First-principles data

* a-SiO$_2$ (4.1 OH/nm²), reaction Si(OH)(OtBu)3 → C12H27O4Si* + H* (by O-H scission, opening one of the surface's Si-O bonds; Si(OH)(OtBu)3 = tris(tert-butoxy)(hydroxy)silane), 1.45 nm² of surface per supercell: r2SCAN+rVV10 (remark: one patch of a glass that a learned potential made; the slab has a lower form) H–O separation at the saddle point for the bond that forms 1.24 angstrom, O–Si separation at the saddle point for the bond that forms 1.78 angstrom, O–H separation at the saddle point for the bond that breaks 1.16 angstrom, O–Si separation at the saddle point for the bond that breaks 1.85 angstrom, lower limit of the transition-state imaginary frequency 971 cm^-1, zero-point correction to the TS energy referenced to the separated reactants -0.06 eV
* a-InGaZnO$_4$ at a low density of 5.53 g/cm³, O atom (bonded to 1 In and 2 Ga at 1.84 to 2.15 Å), defect-free, melt-quenched sample 6: DFT-r2SCAN (remark: such values missed their lab check; a learned potential made the glass) ¹⁷O quadrupole coupling constant (C_Q) 5.82 MHz, quadrupolar asymmetry 0.49
* bimolecular surface reaction of RuF5 and BH2 adsorbates to RuF4 and BH2F adsorbates on the (0001) face of ruthenium: harmonic transition-state theory on optB88-vdW//rev-vdW-DF2 (remark: the same calculation in rev-vdW-DF2 missed its lab check on barriers; further bonds break past the saddle) 200 °C forward rate constant per site at unit coverages, log10(k/s⁻¹) 8.3, 300 °C forward rate constant per site at unit coverages, log10(k/s⁻¹) 9.0, 400 °C forward rate constant per site at unit coverages, log10(k/s⁻¹) 9.6
* amorphous HfO2 with 6.7 OH per nm², reaction O-H* + HfCp2Cl2 → O-Hf(C5H5)2Cl* + HCl (HfCp2Cl2 = dichlorobis(cyclopentadienyl)hafnium) at a full inhibitor layer of (dimethylamino)trimethylsilane (bound by SiMe3(NMe2) + H* → SiC3H9* + C2H7N; 2.5 per nm²), 1.19 nm² cell, gas at 10 Pa: transition-state theory on HSE06-D3(BJ)//r2SCAN+rVV10 (remark: not checked against measurements; one patch of a glass that a learned potential made; with estimated vibrations) log10 of the net turnover frequency in s⁻¹ at 150 °C, neglecting competing reactions -18.3, log10 of the net turnover frequency in s⁻¹ at 250 °C, neglecting competing reactions -14.5, log10 of the net turnover frequency in s⁻¹ at 350 °C, neglecting competing reactions -12.0